Computed values

## monoclinic ordered ZrTa0.5Nb0.5O4F [P2], (001) plane strained biaxially by +2.25%
hybrid DFT (HSE06) results
lattice constant a: 6.338 Å
lattice constant b: 4.215 Å
lattice constant c: 7.131 Å
density: 5.424 g/cm³
mean distance to the nearest neighbour: 1.951 Å
shortest distance from Zr to its first shell of neighbours: 2.042 Å

## SiSn3O8 [C2/m]
DFT (r2SCAN) results
volume: 10.9 Å³/atom

## tetragonal Na2InPS4 [I-42m]
DFT (r2SCAN) results
remark: without LO-TO splitting
top optical phonon: 527 cm-1

## orthorhombic BeHgMgTe3 [Imm2]
hybrid DFT (HSE06) results
volume: 30.1 Å³/atom

## Zn2SiO4 [Cmc21]
DFT-PBEsol results
calculated band gap: 2.24 eV
lab value: Zn2SiO4 (willemite, R-3): band gap 5.4 eV

## monoclinic FeCo4Pd [P2/m]
PET-OMat-S (machine-learned potential) results
shear modulus (Hill average): 80.49 GPa
Young's modulus (Hill average): 197.4 GPa
Poisson's ratio (Hill average): 0.226
longitudinal speed of sound in a polycrystal: 4.954 km/s
transverse speed of sound in a polycrystal: 2.947 km/s
elastic Debye temperature: 425.7 K

## rhombohedral Cu3VS3Se [R3m]
vdW-DF3-opt2 results
volume: 19.5 Å³/atom

## orthorhombic CsAuZnSe2 [Cmme]
DFT (r2SCAN) results
remark: without LO-TO splitting
top optical phonon: 227 cm-1

## WRh [P4/nmm]
hybrid DFT (HSE06) results
density of states within about 0.2 eV of the Fermi level: 0.616 states/eV per atom
shear modulus (Hill average): 98.53 GPa
Young's modulus (Hill average): 267.1 GPa
elastic constant C11: 400.2 GPa
elastic constant C12: 325.2 GPa
elastic constant C13: 254.5 GPa

## trigonal Ti2NbAlC2 [P3m1]
DFT (r2SCAN) results
lattice constant a: 3.097 Å
lattice constant c: 18.70 Å
density: 5.122 g/cm³
mean distance to the nearest neighbour: 2.247 Å

## rhombohedral GaAlNP [R3m], 6 GPa
SCAN+rVV10 results
volume: 14.7 Å³/atom

## tetragonal ordered PbSe0.25Te0.75 [P4/mmm], (110) plane strained biaxially by +3%
DFT (r2SCAN) results
energy relative to the unstrained cell: 20.40 meV/atom
mean in-plane stress, positive in tension: 2.971 GPa